Simulation summary

We ran a mean-field microkinetic model on r²SCAN+rVV10//rev-vdW-DF2 (worse than guessing on published processes) on thermal ALD of rhodium on Rh(211) with Rh(CH2CHCH2)(CO)2 as the precursor, followed by O3 and then H2 (doses: 10 Pa for 2 s then 100 Pa for 10 s then 100 Pa for 10 s, with 5 s purges) (remark: this model missed its lab check; every site acts as a step edge in the model; the precursor already loosens a ligand as it lands; the model has no sink for the precursor's carbon, so any that stays limits growth; the slab's lower magnetic state isn't used) and found that its lower bound of the atomic layer deposition temperature window, scanned over 50–400 °C is 50 °C. We ran a mean-field microkinetic model on r²SCAN+rVV10//rev-vdW-DF2 (worse than guessing on published processes) on thermal Ru ALD on Ru(0001) using Ru(C6H6)(TMM) followed by O2 (doses: 10 Pa for 2 s then 100 Pa for 10 s, with 5 s purges, tmm: trimethylenemethane) (remark: this model missed its lab check; the model has no sink for the precursor's carbon, so any that stays limits growth) and found that its lower bound of the atomic layer deposition temperature window, scanned over 50–400 °C is 350 °C. We ran a mean-field microkinetic model on r²SCAN+rVV10//rev-vdW-DF2 (worse than guessing on published processes) on thermal ALD of Ir on Ir(111) from Ir(C2H4)2(acac), then NH3 (doses: 10 Pa for 2 s then 100 Pa for 10 s, with 5 s purges, acac: acetylacetonate) (remark: this model missed its lab check; the model has no sink for the precursor's carbon, so any that stays limits growth) and found that its lower bound of the atomic layer deposition temperature window, scanned over 50–400 °C is 350 °C.